First-principles data

At the PET-OMAD-S+D3(BJ) (machine-learned potential) level, Cd3Hg3S4Se2 in P3m1 (remark: without LO-TO splitting) shows a highest Γ-point phonon frequency of 297 cm⁻¹.